{"compound": "amorphous Si₃N₄, surface groups: 4.3 NH₂/nm² + 4.3 NH/nm²", "system": "reaction RuCpEt(CO)2 → Ru(C5H5)Et(CO)* + CO (RuCpEt(CO)2 = dicarbonyl(cyclopentadienyl)(ethyl)ruthenium) at a full inhibitor layer of acetylacetone (enol) (bound by Hacac + NH2* → C5H7O2* + NH3; 3.4 per nm²), 1.16 nm² cell, gas at 10 Pa", "method": "transition-state theory on rev-vdW-DF2//r2SCAN+rVV10", "remark": "not checked against measurements; a structure isn't fully relaxed; from a constrained structure, not a true saddle; its edge-sharing tetrahedra may be unusually reactive; one patch of a glass that a learned potential made; the final products' energy is unknown; the slab has a lower form; with estimated vibrations", "log10 of the net rate per site in s⁻¹ at 150 °C, for this reaction in the absence of competing ones": -86.0, "log10 of the net rate per site in s⁻¹ at 250 °C, for this reaction in the absence of competing ones": -69.7, "log10 of the net rate per site in s⁻¹ at 350 °C, for this reaction in the absence of competing ones": -58.6}
{"compound": "amorphous SiO₂ with a methylated surface, used as a model of SiOCH, having 2.8 Si-CH₃ and 1.4 OH per square nanometer", "system": "reaction O-H* + Ru(EtCp)(dmpd) → O-Ru(EtCp)* + Hdmpd (Ru(EtCp)(dmpd) = (2,4-dimethylpentadienyl)(ethylcyclopentadienyl)ruthenium) at a full inhibitor layer of acetic acid (bound by AcOH + OH* → C2H3O2* + H2O; 0.7 per nm²), 1.45 nm² cell, gas at 10 Pa", "method": "transition-state theory on HSE06-D3(BJ)//r2SCAN+rVV10", "remark": "not checked against measurements; one patch of a glass that a learned potential made; the slab may have a lower form; the top may be a constrained point on the way into the layer; with estimated vibrations", "log10 of the net rate per site in s⁻¹ at 150 °C, for this reaction in the absence of competing ones": -14.5, "log10 of the net rate per site in s⁻¹ at 250 °C, for this reaction in the absence of competing ones": -11.1, "log10 of the net rate per site in s⁻¹ at 350 °C, for this reaction in the absence of competing ones": -9.4}